DFT results

With GLLB-SC, we obtain for trigonal Ge3SSeTe (P3m1) a directionally averaged hole effective mass (harmonic mean) of 0.083 m0.
With DFT (LDA), we obtain for MgZnSe2 (P3m1) a directionally averaged hole effective mass (harmonic mean) of 0.318 m0.
Calculations on rhombohedral AuCu3O2 (R-3m) with r²SCAN+D4 yield a directionally averaged hole effective mass (harmonic mean) of 0.390 m0.
Calculations on BiInGa2O6 (R3) with DFT-PBEsol yield a directionally averaged hole effective mass (harmonic mean) of 2.019 m0.
With DFT-PBEsol, we obtain for tetragonal Na2Zn2CSe (P4mm) ([110] axis strained uniaxially by +3%) (remark: doubtful) a directionally averaged hole effective mass (harmonic mean) of 0.758 m0.
Calculations on cubic Li2O (Fm-3m) (at 3 gigapascals) with DFT-r2SCAN (remark: doubtful) yield a directionally averaged hole effective mass (harmonic mean) of 1.416 m0.
Calculations on trigonal Na2BaMgPNO8 (P3) (+3.6% strain along [11-20], no Poisson relaxation) with DFT-PBE (remark: doubtful) yield a directionally averaged hole effective mass (harmonic mean) of 3.760 m0.
With WC, we obtain for fluorite ZrO2 (at 7.5 gigapascals) a directionally averaged hole effective mass (harmonic mean) of 0.704 m0.
Calculations on BaFCl (P4/nmm) (on the lattice of PbFCl) with GLLB-SC (remark: doubtful) yield a directionally averaged hole effective mass (harmonic mean) of 1.410 m0.
Calculations on rhombohedral KBiO2 (R-3m) with PW91 yield a directionally averaged hole effective mass (harmonic mean) of 2.132 m0.
Calculations on ZrS2 (P-3m1) (-1.5% biaxial strain in the (0001) plane, other dimensions held) with TASK yield a directionally averaged hole effective mass (harmonic mean) of 0.651 m0.
Calculations on orthorhombic MgGeV2O8 (Amm2) with DFT-PBEsol yield a directionally averaged hole effective mass (harmonic mean) of 1.643 m0.